[r²SCAN] SrZn7Al5 (Imm2, #44): electronic density of states at the Fermi level N(EF) = 0.29 per eV per atom